{"formula": "magnesium manganese selenide (MgMnSe₂)", "sg": "P-4m2", "xc": "r2SCAN+DMFT at 600 K with no U on the anions, paramagnetic, at long wavelengths", "long-wavelength refractive index from DMFT": 2.13}
{"formula": "CoCrO₄ (cobaltous chromate)", "sg": "Cmcm", "xc": "PBEsol+DMFT at 600 K with no U on the anions, paramagnetic, at long wavelengths", "long-wavelength refractive index from DMFT": 2.559}
{"formula": "BaCo₂(AsO₄)₂ (barium cobalt arsenate)", "sg": "P-3", "xc": "PBEsol+DMFT at 600 K with no U on the anions, paramagnetic, at long wavelengths", "long-wavelength refractive index from DMFT": 1.758}
{"formula": "farringtonite-type cobaltous phosphate", "xc": "PBEsol+DMFT at 600 K with no U on the anions, paramagnetic, at long wavelengths", "long-wavelength refractive index from DMFT": 1.70}
{"formula": "SrV4O10", "sg": "P-1", "xc": "r2SCAN+DMFT at 600 K with no U on the anions, paramagnetic, at long wavelengths", "long-wavelength refractive index from DMFT": 2.545}
{"formula": "Ni₂TiO₄ (nickel orthotitanate)", "sg": "Fd-3m", "xc": "r2SCAN+DMFT at 600 K with no U on the anions, paramagnetic, at long wavelengths", "long-wavelength refractive index from DMFT": 2.111}
{"formula": "AlMnGeO₅", "sg": "Pnnm", "xc": "PBEsol+DMFT at 600 K with no U on the anions, paramagnetic, at long wavelengths", "long-wavelength refractive index from DMFT": 1.884}
{"formula": "strontium vanadium oxide (SrV₂O₅)", "sg": "Pmmn", "xc": "r2SCAN+DMFT at 600 K with no U on the anions, paramagnetic, at long wavelengths", "long-wavelength refractive index from DMFT": 2.25}
{"formula": "Sc3CrO6", "sg": "R-3", "xc": "r2SCAN+DMFT at 600 K with no U on the anions, paramagnetic, at long wavelengths", "long-wavelength refractive index from DMFT": 2.11}
{"formula": "NiTeO₄", "sg": "P2₁/c", "xc": "r2SCAN+DMFT at 600 K with no U on the anions, paramagnetic, at long wavelengths", "long-wavelength refractive index from DMFT": 2.21}
{"formula": "V₂NiTe₂O₁₀", "sg": "P-1", "xc": "r2SCAN+DMFT at 600 K with no U on the anions, paramagnetic, at long wavelengths", "long-wavelength refractive index from DMFT": 2.52}
{"formula": "wilhelmkleinite (ZnFe₂As₂O₁₀H₂)", "xc": "PBEsol+DMFT at 600 K with no U on the anions, paramagnetic, at long wavelengths", "long-wavelength refractive index from DMFT": 1.87, "experiment": "ZnFe2As2O10H2 (phase not stated): refractive index = 1.94 (at 589 nm, only one index listed)"}
{"formula": "manganese vanadium oxide (MnVO₄)", "sg": "Imma", "xc": "r2SCAN+DMFT at 600 K with no U on the anions, paramagnetic, at long wavelengths", "long-wavelength refractive index from DMFT": 2.72}
{"formula": "NiSeO₄ (nickel(II) selenate)", "sg": "Cmcm", "xc": "r2SCAN+DMFT at 600 K with no U on the anions, paramagnetic, at long wavelengths", "long-wavelength refractive index from DMFT": 1.91}
{"formula": "orthorhombic perovskite calcium manganese oxide", "case": "double counting: following, kelvin: 600, wavelength: 248", "xc": "r2SCAN+DMFT at 600 K with no U on the anions, paramagnetic, at long wavelengths", "long-wavelength refractive index from DMFT": 2.71}
{"formula": "CoTi₂O₅ (cobalt dititanate)", "sg": "Cmcm", "xc": "r2SCAN+DMFT at 600 K with no U on the anions, paramagnetic, at long wavelengths", "long-wavelength refractive index from DMFT": 2.273}
{"formula": "kanonaite (AlMnSiO₅)", "xc": "PBEsol+DMFT at 600 K with no U on the anions, paramagnetic, at long wavelengths", "long-wavelength refractive index from DMFT": 1.819}
{"formula": "cobalt aluminum oxide (CoAl₃O₆)", "sg": "R3", "case": "j: 0.6, double counting: following, bands: pbesol, kelvin: 600, wavelength: 633", "xc": "PBEsol+DMFT at 600 K with J = 0.6 eV and no U on the anions, paramagnetic, at long wavelengths", "long-wavelength refractive index from DMFT": 2.19}
{"formula": "Y2FeSbO7", "sg": "Imma", "xc": "PBEsol+DMFT at 600 K with no U on the anions, paramagnetic, at long wavelengths", "long-wavelength refractive index from DMFT": 2.106}